DFT results

compound & case & theory & remark & F 2p character of the excess-electron orbital in the fragmented anion [%] \\
\hline
gaseous CHF2CHF2 & name: 1,1,2,2-tetrafluoroethane & ωB97M-V//ωB97X-D3(BJ) & the ion is at best metastable & 24 \\